DFT results

SrLa2Co2ThO8 (P4/nbm, No. 125) was studied in DFT-HSE06, where its net magnetic moment μ equals 0.00 Bohr magnetons per atom.

MgZnInIrTeO8 (P21, No. 4) was studied in DFT-HSE06, where its net magnetic moment μ equals 0.00 Bohr magnetons per atom.

Within DFT-r2SCAN, Ti4Fe5Sb4 (P-43m) is found to have a modulus of rigidity (G) of 62 GPa and an E-modulus of 159 GPa.

A (001) slab of sodium lithium tin nitride NaLiSn2N2 (Pmn21, No. 31) was studied in r2SCAN+rVV10 (remark: may be polar), where its surface energy per unit area equals 0.70 J/m2.

the titanium ruthenium arsenide Ti4Ru7As6 (Im-3m, No. 229) was studied in revTPSS, where its net magnetic moment μ equals 0.00 Bohr magnetons per atom.

the Co-Pt compound Co5Pt4 (I4/mmm, No. 139) was studied in DFT-r2SCAN, where its max. atomic moment equals 2.20 Bohr magnetons, its net magnetization equals 1.14 T, its Fermi-level spin polarization magnitude equals 57 % and its energy advantage of parallel spin alignment over the best alternative arrangement equals 22 meV per magnetic atom.

Within DFT-r2SCAN, Y6Al2O (Fm-3m) is found to have an incompressibility of 65 GPa.

Within r2SCANh, Ac3CdP3Te (R3m, No. 160) is found to have a theoretical energy band gap of 1.07 eV.

A (110) slab of magnesium manganese hafnium oxide MgMnHfO4 (P4122, No. 91) was studied in r2SCAN+U, where its ionization potential equals 4.77 eV.

K3Yb(OH)6 (C2/c, No. 15) was studied in DFT-r2SCAN, where its incompressibility equals 29 GPa.

Within MS2, the strontium niobium oxide Sr7Nb2O12 (P2/c, No. 13) is found to have a net magnetic moment μ of 0.00 Bohr magnetons per atom.

Zr3Te2 (I4/mmm) was studied in DFT-r2SCAN, where its average volume per atom equals 26.6 A^3/atom.

Ba6MgNi2W3O18 (I4/mmm, No. 139) was studied in DFT-r2SCAN, where its incompressibility equals 142 GPa.

Within DFT-r2SCAN, KAg3Zn2Cl8 (P-43m) is found to have a ΔE vs. competing phases of 34 meV/atom.

Within DFT-r2SCAN, A-type Y2O3 is found to have an enthalpy of formation of -3.82 eV atom⁻¹. Experimentally, Y2O3 (Ia-3) has a formation enthalpy of -1905.3 kJ/mol (298 K).

Within DFT-r2SCAN, the magnesium titanium nitride MgTiN2 (Fdd2, No. 43) is found to have a theoretical energy band gap of 0.88 eV.